Computed values

Q: What does a collision-limit estimate on r2SCAN-D4//PBE0-D3(BJ) give for the gas-phase reaction AsCl2(hmds) → AsCl2 + hmds (hmds: bis(trimethylsilyl)amido) (remark: not checked against measurements)?
A: The common logarithm of an upper bound on the high-pressure-limit rate constant in s⁻¹ at 200 °C is -10.5, the common logarithm of an upper bound on the high-pressure-limit rate constant in s⁻¹ at 300 °C is -5.0 and the common logarithm of an upper bound on the high-pressure-limit rate constant in s⁻¹ at 400 °C is -1.2.

Q: What does a collision-limit estimate on PBE0-D3(BJ) give for the gas-phase reaction Ti(OMe)3(OSiMe3) → Ti(OMe)3 + OSiMe3 (remark: not checked against measurements)?
A: The common logarithm of an upper bound on the high-pressure-limit rate constant in s⁻¹ at 200 °C is -29.0, the common logarithm of an upper bound on the high-pressure-limit rate constant in s⁻¹ at 300 °C is -20.2 and the common logarithm of an upper bound on the high-pressure-limit rate constant in s⁻¹ at 400 °C is -14.1.

Q: What does a collision-limit estimate on CCSD(T)//PBE0-D3(BJ) give for the gas-phase reaction Hf(CH2SiMe3)Cl3 → HfCl3 + CH2SiMe3 (remark: not checked against measurements)?
A: The common logarithm of an upper bound on the high-pressure-limit rate constant in s⁻¹ at 200 °C is -17.4, the common logarithm of an upper bound on the high-pressure-limit rate constant in s⁻¹ at 300 °C is -10.9 and the common logarithm of an upper bound on the high-pressure-limit rate constant in s⁻¹ at 400 °C is -6.3.

Task: estimate the a collision-limit estimate on CCSD(T)//PBE0-D3(BJ) result for the gas-phase reaction TaI3 → TaI2 + I (remark: not checked against measurements; a ground state's spin is unsure).
Answer: common logarithm of an upper bound on the high-pressure-limit rate constant in s⁻¹ at 200 °C -19.7, common logarithm of an upper bound on the high-pressure-limit rate constant in s⁻¹ at 300 °C -13.6 and common logarithm of an upper bound on the high-pressure-limit rate constant in s⁻¹ at 400 °C -9.3